## model SiOCH: methylated a-SiO2, 2.8 Si-CH3 nm⁻², 1.4 OH nm⁻², reaction O-H* + Ru(dmpd)2 → O-Ru(dmpd)* + Hdmpd (Ru(dmpd)2 = bis(2,4-dimethylpentadienyl)ruthenium), 1.45 nm² cell, gas at 10 Pa
transition-state theory on optB88-vdW//r2SCAN+rVV10 results
remark: r2SCAN+rVV10 missed its lab check on sticking probabilities; one patch of a glass that a learned potential made; the saddle may be that of another motion; the slab may have a lower form
Arrhenius activation energy of the reaction from the adsorbed state at 250 °C: 1.28 eV
decadic logarithm of the rate coefficient in s⁻¹ for reaction out of the adsorbed state at 250 °C: 1.2
log10 of the reverse rate constant in s⁻¹ at 250 °C: 3.6
log10 of the reaction probability per surface collision at 250 °C: -7.0